DFT results

At the HSE06 + SOC level, electrons in Ba4ORbSb3 (#140) shows a thermoelectric power at 300 K and a carrier density of 1e+18 cm⁻³ of -705 uV/K, a thermoelectric power at 300 K and a carrier density of 1e+19 cm⁻³ of -507 uV/K, a thermoelectric power at 300 K and a carrier density of 1e+20 cm⁻³ of -308 uV/K and a thermoelectric power at 300 K and a carrier density of 1e+21 cm⁻³ of -103 uV/K. According to r2SCAN+rVV10, YAuSe2 (Pmn21) has a mass-specific isochoric heat capacity at 298 K of 0.217 J/(g K). According to r2SCAN, MgBeSe2 (I-42d) has a single-crystal elastic constant C11 of 96.8 GPa, a single-crystal elastic constant C12 of 48.0 GPa, a single-crystal elastic constant C13 of 50.4 GPa, a single-crystal elastic constant C33 of 76.7 GPa, a single-crystal elastic constant C44 of 42.3 GPa and a single-crystal elastic constant C66 of 36.2 GPa. At the r2SCAN level, CdMg4S5 (#119) shows a peak center of the strongest Raman line of 56 cm^-1, an integrated intensity of the strongest Raman line as a percentage of the total of 41, a scattering efficiency of the strongest Raman-active phonon of 51 ×10⁻⁹ per cm per sr, a total Raman scattering efficiency of 120 ×10⁻⁹ per cm per sr and an average electronic dielectric constant of 4.05.